r2SCAN predicts that aluminum-doped GeO2 with a dopant concentration of 10^15.5 cm⁻³, annealed at 1000 °C after growth at 1000 °C, an anion share of 1 and a hydrogen partial pressure of 10^0 bar (remark: hydrogen from H2 or its compound with the anion, whichever gives it the lower chemical potential) has an EF at 300 K of 0.246 eV, an acceptor ionization energy EA of 0.112 eV and a supersaturation of the dopant of -2.21 eV.